Simulation summary

Li$_{5}$AlSi$_{2}$O$_{8}$ [C2] was studied in DFT (r2SCAN), where its mean Bader basin volume (Li) equals 3.1 Å³, its mean Bader basin volume (Al) equals 3.5 Å³, its mean Bader basin volume (Si) equals 2.8 Å³ and its mean Bader basin volume (O) equals 17.2 Å³.
Within DFT (r2SCAN), SrTi$_{2}$Ir$_{2}$ [I4/mmm] is found to have a states at the Fermi level per eV per atom of its element (Sr 4d) of 0.52, a states at the Fermi level per eV per atom of its element (Ti 3d) of 1.38 and a states at the Fermi level per eV per atom of its element (Ir 5d) of 0.20.
Th3Ni5 [P-62m] was studied in DFT (r2SCAN), where its absorption of a small sphere in water (400 to 700 nm) equals 12 μm²/μm³ and its absorption of a small sphere in water (700 to 1350 nm) equals 5.0 μm²/μm³.
CrNb4C2S4 [P2/m] was studied in DFT (r2SCAN), where its calculated band gap equals 0.00 eV.